First-principles data

With r2SCAN on HSE06 geometries, we obtain for a N interstitial in wurtzite ZnO in P63mc (charge +2, spin 1/2, about Cs symmetry, nucleus: N with 2 O at 1.33 to 1.36 Å and 1 Zn at 1.97 Å, part of the defect and with the most spin) (remark: this charge is never the stable one) a quadrupole coupling eQVzz/h of ¹⁴N of 5.10 MHz and a net spin on the atom (in its Voronoi cell) of 0.644 electrons. Calculations on a Co interstitial in wurtzite GaN (charge +2, spin 3/2, about C3v symmetry, nucleus: N with 4 Ga at 2.00 to 2.09 Å and 1 Co at 2.04 Å, 2.04 Å from the atom with the most spin, mean of 3 alike) with HSE06 (remark: the sign means little, as η is near 1) yield a quadrupole coupling eQVzz/h of ¹⁴N of -0.50 MHz and a field-gradient asymmetry η of 0.90. Calculations on a N substitutional on O in MgO in Fm-3m (charge +2, spin 1/2, about C2v symmetry, nucleus: N with 1 O at 1.46 Å and 4 Mg at 1.98 to 2.33 Å, part of the defect and with the most spin) with r2SCAN on HSE06 geometries (remark: this charge is never the stable one) yield a quadrupole coupling eQVzz/h of ¹⁴N of -8.81 MHz and a net spin on the atom (in its Voronoi cell) of 0.703 electrons. With r2SCAN on HSE06 geometries, we obtain for a complex of a N substitutional on O and an O vacancy in rutile SnO2 in P42/mnm (charge +2, spin 1/2, about C2v symmetry, nucleus: N with 3 Sn at 2.07 to 2.25 Å, part of the defect and with the most spin) a quadrupole coupling eQVzz/h of ¹⁴N of 3.27 MHz and a net spin on the atom (in its Voronoi cell) of 0.920 electrons. With HSE06, we obtain for a complex of a N substitutional on O and a N substitutional on O in alpha-Al2O3 in R-3c (charge +1, spin 1/2, about C1 symmetry, nucleus: N with 1 N at 1.42 Å and 3 Al at 1.86 to 2.01 Å, part of the defect, 1.42 Å from the atom with the most spin) (remark: the sign means little, as η is near 1) a quadrupole coupling eQVzz/h of ¹⁴N of -5.09 MHz and a field-gradient asymmetry η of 0.97. With r2SCAN on HSE06 geometries, we obtain for a Ge substitutional on N in wurtzite AlN (charge 0, spin 1/2, about C1 symmetry, nucleus: N with 4 Al at 1.87 to 1.89 Å, 3.13 Å from the atom with the most spin, mean of 2 alike) a quadrupole coupling eQVzz/h of ¹⁴N of -0.55 MHz and a net spin on the atom (in its Voronoi cell) of 0.032 electrons. Calculations on a Cr substitutional on Si in β-Si3N4 (charge +1, spin 1/2, about Cs symmetry, nucleus: N with 2 Si at 1.76 to 1.77 Å and 1 Cr at 1.77 Å, 1.77 Å from the atom with the most spin, mean of 3 alike) with r2SCAN on HSE06 geometries yield a quadrupole coupling eQVzz/h of ¹⁴N of -0.55 MHz and a net spin on the atom (in its Voronoi cell) of -0.051 electrons. With r2SCAN on HSE06 geometries, we obtain for a vacancy of O next to a vacancy of O in Si2N2O in Cmc21 (charge -1, spin 1/2, about Cs symmetry, nucleus: N with 3 Si at 1.72 to 1.76 Å, 1.76 Å from the atom with the most spin, mean of 2 alike) a quadrupole coupling eQVzz/h of ¹⁴N of -2.07 MHz and a net spin on the atom (in its Voronoi cell) of 0.029 electrons.